When Al3CaFe [Pm-3m] is calculated with r2SCAN, the CIE 1976 lightness is 73, the CIELAB red-green coordinate a* is -1, the colour coordinate b* is -4 and the chroma C* is 4.
We ran r2SCAN on Al5Ni4Pd [P4/mmm] and found that its CIE 1976 lightness is 64, its CIELAB red-green coordinate a* is 4, its colour coordinate b* is -14 and its chroma C* is 15.
We ran r2SCAN on Lu6Zn23 [Fm-3m] and found that its CIE 1976 lightness is 83, its CIELAB red-green coordinate a* is -1, its colour coordinate b* is 1 and its chroma C* is 2.
We ran r2SCAN on CeGeIr [Pnma] and found that its CIE 1976 lightness is 77, its CIELAB red-green coordinate a* is -1, its colour coordinate b* is 5 and its chroma C* is 5.
We ran r2SCAN on gamma′-Co3Ta and found that its CIE 1976 lightness is 83, its CIELAB red-green coordinate a* is -1, its colour coordinate b* is 0.00 and its chroma C* is 1.
When In4IrPd3 [P4/mmm] is calculated with r2SCAN, the CIE 1976 lightness is 73, the CIELAB red-green coordinate a* is 2, the colour coordinate b* is 3 and the chroma C* is 4.
We ran r2SCAN on In4NiSc5 [P4/mmm] and found that its CIE 1976 lightness is 74, its CIELAB red-green coordinate a* is -1, its colour coordinate b* is -3 and its chroma C* is 3.
We ran r2SCAN on GaInZnZr [Pmmm] and found that its CIE 1976 lightness is 81, its CIELAB red-green coordinate a* is -1, its colour coordinate b* is -1 and its chroma C* is 2.
We ran r2SCAN+U+rVV10 on CrI4K2 [I4/mmm] and found that its CIE 1976 lightness is 36, its CIELAB red-green coordinate a* is -1, its colour coordinate b* is -3 and its chroma C* is 3.
We ran r2SCAN on Cu9Sn2Y [P4/mbm] and found that its CIE 1976 lightness is 84, its CIELAB red-green coordinate a* is 0.00, its colour coordinate b* is 1 and its chroma C* is 1.
We ran r2SCAN on NPtTa3 [P2_1/m] and found that its CIE 1976 lightness is 76, its CIELAB red-green coordinate a* is 2, its colour coordinate b* is -1 and its chroma C* is 3.
When GaTi2W [P4/mmm] is calculated with r2SCAN, the CIE 1976 lightness is 77, the CIELAB red-green coordinate a* is 2, the colour coordinate b* is -3 and the chroma C* is 3.